Calculated properties

| compound | system | theory | remark | shortest bond from adsorbate C to surface Hf [Å] | shortest bond from adsorbate Al to surface F [Å] | largest change in Al-C bond length on adsorption [Å] |
|---|---|---|---|---|---|---|
| AlMe3 adsorbed on fluorinated monoclinic HfO2(-111), with 18.3 F per nm² | associative (non-dissociative) adsorption at 0.76 nm⁻² | r2SCAN+rVV10 | partly dissociated, with a bond stretched by over 18%; the surface is metastable, as it has a lower form; at best metastable, as a reacted form is lower in r2SCAN+rVV10; a bond of the surface opens | 2.31 | 1.82 | 0.444 |